Computed values

At the PET-OMAD-S (machine-learned potential) level, Mo$_5$N$_6$W in C2/m shows a lowest optical phonon at the zone centre (negative if imaginary) of 125.8 cm⁻¹.